formula  symmetry  method  result
Co3Fe9O16  P-4m2, tetragonal  r2SCAN+U  largest site-resolved magnetic moment 4.00 Bohr magnetons; μ_0M 1.04 T; energy of the lowest non-ferromagnetic order relative to the ferromagnetic state -95 meV per magnetic atom
LiAg2SI  Fmm2, orthorhombic  r2SCAN+rVV10  net spin moment 0.00 Bohr magnetons per atom